{"formula": "Al4TiO8", "sg": "C2/m", "case": "neutral point defect V_Ti, μ_Ti at the Ti-rich limit", "xc": "DFT-r2SCAN", "formation energy [eV]": 15.88}
{"formula": "BaGe4O9", "sg": "P321", "case": "neutral O vacancy, site 3f at 0.52 0 0.5, O-rich", "xc": "DFT-r2SCAN", "formation energy [eV]": 3.58}
{"formula": "Zn2Si2As3P", "sg": "C2", "case": "neutral point defect V_Si, μ_Si at the Si-rich limit", "xc": "DFT-r2SCAN", "remark": "ends as As on Si's site beside a vacancy of As", "formation energy [eV]": 2.78}
{"formula": "monoclinic V2O3", "case": "neutral point defect v_V, μ_V at the V-rich limit", "xc": "r2SCAN+U", "formation energy [eV]": 4.01}